First-principles data

Y3Rh2NiIn3 (P-62m) was studied in GGA-PBEsol (remark: without LO-TO splitting), where its highest Γ-point phonon frequency equals 204 1/cm.
Within MACE-MPA-0 (machine-learned potential), Ti6Ru5Ir (Immm) (remark: without LO-TO splitting) is found to have a highest Γ-point phonon frequency of 310 1/cm.
Within PET-OMat-S (machine-learned potential), SrMg5In2 (Immm) (remark: doubtful: it relaxed to a cell whose proportions differ from the given one's by over 8%; without LO-TO splitting) is found to have a highest Γ-point phonon frequency of 253 1/cm.
Within SevenNet-0 (machine-learned potential), Ca2Pd6As3 (P-62m) (remark: without LO-TO splitting) is found to have a highest Γ-point phonon frequency of 217 1/cm.
Mg5Pd6Sn (P2/m) was studied in SevenNet-0 (machine-learned potential) (remark: doubtful; without LO-TO splitting), where its highest Γ-point phonon frequency equals 273 1/cm.
Within GGA-PBEsol, Ca3Ni4In4 (I-43m) (remark: without LO-TO splitting) is found to have a highest Γ-point phonon frequency of 300 1/cm.
Ti2Ta4Nb (P-1) was studied in PET-MAD-S 1.6 (machine-learned potential) (remark: without LO-TO splitting), where its highest Γ-point phonon frequency equals 214 1/cm.
PtAuCuIn (I-4m2) was studied in GGA-PBEsol (remark: without LO-TO splitting), where its highest Γ-point phonon frequency equals 179 1/cm.
Within GGA-PBEsol, NbAu2 (Cmcm) (remark: without LO-TO splitting) is found to have a highest Γ-point phonon frequency of 202 1/cm.
Within GGA-PBEsol, PtCuAl3 (P3m1) (remark: without LO-TO splitting) is found to have a highest Γ-point phonon frequency of 375 1/cm.
ZrHgS2 (R-3m) was studied in GGA-PBEsol (remark: doubtful: it relaxed to a cell whose proportions differ from the given one's by over 8%; without LO-TO splitting), where its highest Γ-point phonon frequency equals 334 1/cm.
Within GGA-PBEsol, W5RuIr4 (P4/mmm) (remark: without LO-TO splitting) is found to have a highest Γ-point phonon frequency of 215 1/cm.
Within MACE-MPA-0 (machine-learned potential), Hf2Ga5 (P4/mbm) (remark: without LO-TO splitting) is found to have a highest Γ-point phonon frequency of 165 1/cm.
Within MACE-MPA-0 (machine-learned potential), Ca4Pt3Ag (R-3m) (remark: without LO-TO splitting) is found to have a highest Γ-point phonon frequency of 207 1/cm.
Within GGA-PBEsol, TiCuAl2 (R-3m) (remark: without LO-TO splitting) is found to have a highest Γ-point phonon frequency of 336 1/cm.
BaFeSi3 (I4mm) was studied in GGA-PBEsol (remark: without LO-TO splitting), where its highest Γ-point phonon frequency equals 328 1/cm.